C4H5BrN2O in P-1 (at p = 3 GPa) was studied in HSE12+SOC, where its calculated Eg equals 5.0 eV.

Within r²SCAN, Sn6GeSi5 in P3m1 is found to have a calculated Eg of 0.0 eV.

Within HSE06, RbCoC4O4 in I-4 (on the lattice of CsCoC4O4) is found to have a calculated Eg of 5.0 eV.

Within SCAN, SnHfSe2Te2 in Pm (biaxial ε∥ = -3%, (001) plane) is found to have a calculated Eg of 0.0 eV.

Within HSE06, Zr2GeC MAX phase in P6_3/mmc (biaxial ε∥ = +1.5%, (0001) plane) is found to have a calculated Eg of 0.0 eV.

Within mBEEF, CuPt3Ge6 in R-3m (+3% strain applied along the [0001] axis) is found to have a calculated Eg of 0.0 eV.

Pt4FePd3 in P4/mmm was studied in LAK, where its calculated Eg equals 0.0 eV.

Zn2Pb2SSe2Te in Amm2 was studied in PBEsol, where its calculated Eg equals 0.4 eV.

Bi2NiCu3Au2 in Amm2 was studied in MS-PBEl, where its calculated Eg equals 0.0 eV.

Cd6K3Rb3AsP5 in P31m was studied in MS0, where its calculated Eg equals 0.5 eV.

Within HSE06, CmPd3 in Pm-3m (-1.5% uniaxial strain along [110]) is found to have a calculated Eg of 0.0 eV.

Within PBEsol, NbAl2BaO6 in I-42m (at p = 6 GPa) is found to have a calculated Eg of 0.0 eV.

Within r2SCAN+rVV10, Pb4S3Se in Pmm2 is found to have a calculated Eg of 1.2 eV.

Within LC-ωPBE, PCl5 in P21/c is found to have a calculated Eg of 9.6 eV.

Within HSE06, CoNb7 in Pm-3 is found to have a calculated Eg of 0.0 eV.

Within SCAN, BaSrSn4 in P2/m is found to have a calculated Eg of 0.0 eV.

Within evGW@r2SCAN, BiSbS3 in C2/m (fixed BiSbSe3 cell) is found to have a calculated Eg of 1.7 eV.

Within r²SCAN, CrTi3N2 in Imma is found to have a calculated Eg of 0.0 eV.

CuCo6Ti5 in Immm (-1.5% strain applied along the [001] axis) was studied in PBEsol, where its calculated Eg equals 0.0 eV.

tetrafluorobenzene in P2_1/c was studied in M05-2X, where its calculated Eg equals 7.8 eV.

CdI2-type hafnium(IV) telluride (-1.6% strain applied along the [11-20] axis) was studied in HSE06+D3(BJ), where its calculated Eg equals 0.0 eV.

Within r²SCAN, TaZrSTe3 in P3m1 is found to have a calculated Eg of 0.0 eV.

MoIrCuAl5 in P3m1 was studied in rev-vdW-DF2, where its calculated Eg equals 0.0 eV.

Co2PdFe4 in I4mm (-0.8% biaxial strain in the (110) plane) was studied in r²SCAN, where its calculated Eg equals 0.0 eV.